{"formula": "a-InGaZnO4 at a low density of 5.53 g/cm³", "case": "In atom (bonded to 5 O at 2.06 to 2.25 Å), melt-quench model no. 1, without defects", "xc": "LAK on r2SCAN geometries", "remark": "such values missed their lab check, which had only other elements; a learned potential made the glass", "quadrupole coupling C_Q of ¹¹⁵In [MHz]": 272}